[r2SCAN0] Mg7Sc16SbO32 in P-43m, no. 215: enthalpy of formation = -3.49 eV atom⁻¹
[r2SCAN+rVV10] Pr3NbO4I6 in P63/m: enthalpy of formation = -2.38 eV atom⁻¹
[r2SCAN+rVV10] Y5Si3 in P63/mcm, no. 193: enthalpy of formation = -0.80 eV atom⁻¹
[DFT-r2SCAN] 312 MAX phase Ti3GeC2: enthalpy of formation = -0.95 eV atom⁻¹
[r2SCAN+rVV10] CaTeO3 in Pca21, no. 29: enthalpy of formation = -2.13 eV atom⁻¹; vs measured: CaTeO3 (phase not stated): formation enthalpy -1123 kJ/mol
[DFT-HSE06] Mg3SeS2 in Cmc21, no. 36: enthalpy of formation = -1.52 eV atom⁻¹
[DFT-r2SCAN] Zn7Ta8MoO28 in P1, no. 1: enthalpy of formation = -2.52 eV atom⁻¹
[DFT-r2SCAN] Ba8SrAu4ZrO16 in P1, no. 1: enthalpy of formation = -2.18 eV atom⁻¹
[HSE06+D3] LiZnCl3 in Cmc21, no. 36: enthalpy of formation = -1.64 eV atom⁻¹
[DFT-HSE06] Ba3SeO6 in C2/m: enthalpy of formation = -2.06 eV atom⁻¹
[r2SCAN+rVV10] PtSe4 in P21/c, no. 14: enthalpy of formation = -0.20 eV atom⁻¹
[DFT-r2SCAN] Zr3Zn3O in Fd-3m: enthalpy of formation = -1.07 eV atom⁻¹
[DFT-r2SCAN] BiTa7O19 in P-6c2, no. 188: enthalpy of formation = -2.95 eV atom⁻¹
[DFT-PBEsol] Ba2ScAsO6 in Fm-3m, no. 225: enthalpy of formation = -2.69 eV atom⁻¹
[r2SCAN+rVV10] Sr5Ge2N6 in C2/c, no. 15: enthalpy of formation = -0.87 eV atom⁻¹
[DFT-r2SCAN] TiFe14Ga in Cmmm, no. 65: enthalpy of formation = -0.07 eV atom⁻¹
[DFT-r2SCAN] K2PbBe2F8 in R-3m, no. 166: enthalpy of formation = -3.22 eV atom⁻¹
[DFT-r2SCAN] Ag3PTe4 in Pmn21, no. 31: enthalpy of formation = -0.01 eV atom⁻¹
[DFT-r2SCAN] TiNb2 in Cmcm, no. 63, nonmagnetic calculation: enthalpy of formation = 0.06 eV atom⁻¹
[DFT-r2SCAN] V6RuGa in P4/mmm, no. 123: enthalpy of formation = -0.23 eV atom⁻¹
[DFT-HSE06] SrTa2O4 in Pbcm, no. 57: enthalpy of formation = -2.72 eV atom⁻¹
[DFT-r2SCAN] Pr2Tb3Si4 in P21/c: enthalpy of formation = -0.84 eV atom⁻¹
[DFT-r2SCAN] CaTa2O6 in Pnma: enthalpy of formation = -3.29 eV atom⁻¹
[DFT-r2SCAN] In12Ta(PF6)11F6 in P-3m1: enthalpy of formation = -2.66 eV atom⁻¹
[DFT-r2SCAN] HoRh2Sn in I4/mmm, no. 139: enthalpy of formation = -0.88 eV atom⁻¹
[DFT-r2SCAN] PbAu2F8 in I-4, no. 82: enthalpy of formation = -1.62 eV atom⁻¹
[DFT-r2SCAN] Er4Ni3Ge in Pmm2, no. 25: enthalpy of formation = -0.59 eV atom⁻¹
[r2SCAN+U] Fe7Sc(PO4)8 in P1, no. 1: enthalpy of formation = -2.28 eV atom⁻¹
[r2SCAN+U] Na3MoO4 in P-1: enthalpy of formation = -2.02 eV atom⁻¹
[DFT-r2SCAN] Ta3AlC in Cmcm, no. 63: enthalpy of formation = -0.51 eV atom⁻¹
[DFT-r2SCAN] CaPbAl4O8 in Imm2, no. 44: enthalpy of formation = -3.00 eV atom⁻¹
[DFT-r2SCAN] Cu2ZnSiSe2S2 in Pc, no. 7: enthalpy of formation = -0.59 eV atom⁻¹